SnZr$_3$O$_8$ (#121) / HSE12 (remark: doubtful: it includes the strain energy of another functional's geometry) / mixing energy relative to ZrO$_2$ and SnO$_2$ in the P42/nmc structure -12.32 meV atom⁻¹